According to r²SCAN+rVV10, a tetragonal BeHgSn2As4(105) slab (space group No. 121) has a surface energy of 0.80 J/m2.

According to DFT-r2SCAN, a rhombohedral Sr6YGa(BO3)6(11-20) slab (space group No. 148) has a surface energy of 1.04 J/m2.

According to r²SCAN+rVV10, a tetragonal Cu3InTe4(101) slab (space group No. 115) has a surface energy of 0.45 J/m2.

At the r²SCAN+rVV10 level, an orthorhombic Hg2In5Te2(210) slab (space group No. 64) shows a surface energy of 0.44 J/m2.

According to DFT-r2SCAN, the (110) surface of CdZn3Te4 (space group P-43m) has a surface energy of 0.29 J/m2.

At the DFT-r2SCAN level, a tetragonal MgAl2GeN4(102) slab (space group No. 121) shows a surface energy of 2.26 J/m2.

According to r²SCAN+rVV10, a monoclinic Na3AlF6(11-3) slab has a surface energy of 0.70 J/m2.

According to DFT-r2SCAN, the (116) surface of chalcopyrite CdSnP2 (space group I-42d) has a surface energy of 0.74 J/m2.

At the DFT-r2SCAN level, a monoclinic Dy2Fe15Co2C(110) slab (space group No. 12) shows a surface energy of 2.19 J/m2.

At the DFT-r2SCAN level, a tetragonal Pr3Mo2N6(102) slab (space group No. 139) shows a surface energy of 1.30 J/m2.

At the DFT-r2SCAN level, a V4AlC3 MAX phase(10-12) slab shows a surface energy of 2.37 J/m2.

At the DFT-r2SCAN level, a monoclinic La2Cu7Ga3(100) slab (space group No. 10) shows a surface energy of 1.32 J/m2.

According to r²SCAN+rVV10, the (0001) surface of CoTe2 (space group P-3m1) (no spin) has a surface energy of 0.35 J/m2.

According to DFT-r2SCAN, an orthorhombic Pt5ZnAl2(110) slab (space group No. 65) has a surface energy of 1.92 J/m2.

According to r²SCAN+rVV10, a cubic CaCd3Se4(100) slab (space group No. 215) has a surface energy of 0.56 J/m2.

According to DFT-r2SCAN, the (001) surface of Ba4LaO5 (space group I4) has a surface energy of 0.43 J/m2.

According to DFT-r2SCAN, a hexagonal CaCuGe(10-12) slab (space group No. 187) has a surface energy of 0.89 J/m2.

According to DFT-r2SCAN, the (201) surface of Hf2ZrGe2 (space group P4/mbm) has a surface energy of 1.88 J/m2.

According to DFT-r2SCAN, the (331) surface of Ni2TiIn (space group Fm-3m) (no spin) has a surface energy of 1.84 J/m2.

According to r²SCAN+rVV10, a tetragonal GaAlP2(100) slab (space group No. 115) has a surface energy of 1.12 J/m2.

At the DFT-r2SCAN level, the (001) surface of Sc4ZrN5 (space group I4/mmm) shows a surface energy of 1.47 J/m2.

At the DFT-r2SCAN level, a tetragonal Ag2MnGeTe4(110) slab (space group No. 121) (remark: may be polar) shows a surface energy of 0.35 J/m2.

According to r²SCAN+rVV10, a tetragonal AgCuZnSnTe4(101) slab (space group No. 82) has a surface energy of 0.49 J/m2.

According to DFT-r2SCAN, a monoclinic Zn2Sn2Sb3P(111) slab (space group No. 5) has a surface energy of 0.54 J/m2.